DFT results

TiTaAg₂ (P4/mmm) was studied in SCAN, where its net magnetic moment equals 0.23 μB/atom.

TiMnSi₂ (P2₁) (uniaxial strain ε = +1% along [001]) was studied in r2SCAN, where its net magnetic moment equals 0.28 μB/atom.

Sn₂SbVO₆ (Pmm2) was studied in PBEsol, where its net magnetic moment equals 0.07 μB/atom.

Ca₂RuTaO₆ (P4/mmm) (constrained to the Sr₂RuTaO₆ lattice) was studied in PBE, where its net magnetic moment equals 0.10 μB/atom.